Calculated properties

Task: estimate the PBE+D3(BJ) result for Zr2CS2 in I4/mmm.
Answer: mean atomic volume 19.8 Å³ per atom

Q: What does PBE+U give for Ca3RuMnO7 in I4mm?
A: The largest single-site spin moment (m_max) is 3.320 Bohr magnetons.